We ran DFT (r2SCAN) on the (010) surface of HfAs in Cmcm and found that its work function is 4.5 eV.
We ran DFT (r2SCAN) on the (21-30) surface of Zr2MnFe3 in P63/mmc and found that its work function is 3.7 eV.
When Ta2NbPd3(111) surface in Pmma is calculated with DFT (r2SCAN), the work function is 4.5 eV.
When Tm2SnTe(101) surface in I4_1/amd is calculated with DFT (r2SCAN), the work function is 3.6 eV.
We ran DFT (r2SCAN) on Nb2MoB2(211) surface in P4/mbm and found that its work function is 4.1 eV.
We ran r2SCAN+rVV10 on the (131) surface of Y6GaTe2S3 in C2/m and found that its work function is 3.0 eV.
We ran DFT (r2SCAN) on Fe6AlGe(111) surface in P4/mmm and found that its work function is 4.3 eV.
When the (001) surface of V5C2 in C2/m is calculated with DFT (r2SCAN), the work function is 4.4 eV.
We ran r2SCAN+rVV10 on the (201) surface of ScIrGe in Pnma and found that its work function is 4.0 eV.
We ran DFT (r2SCAN) on the (001) surface of YPd4Si2 in Pnma and found that its work function is 3.8 eV.
When Ru3Ir7(100) surface in C2/m is calculated with DFT (r2SCAN), the work function is 4.9 eV.
When Fe7Co4Ga(40-1) surface in C2/m is calculated with DFT (r2SCAN), the work function is 4.8 eV.
When a (110) slab of Mo3P (trimolybdenum phosphide) in I-42m is calculated with DFT (r2SCAN), the work function is 4.1 eV.
We ran r2SCAN+rVV10 on CsK4Bi4(20-1) surface in C2/m and found that its work function is 2.4 eV.
When the (011) surface of RhAs in Pnma is calculated with r2SCAN+rVV10, the work function is 4.9 eV.
We ran DFT (r2SCAN) on LiSr2Ga7(101) surface in C222 and found that its work function is 3.7 eV.